First-principles data

| formula | system | theory | remark | adsorption energy (negative if bound) [eV] |
|---|---|---|---|---|
| Ge(OMe)4 adsorbed on α-cristobalite SiO2(101) with 4.9 single silanols per nm² | adsorbed as the whole molecule, 0.61 per square nanometre | rev-vdW-DF2//r2SCAN+rVV10 | the same calculation in r2SCAN+rVV10 missed its lab check | -1.00 |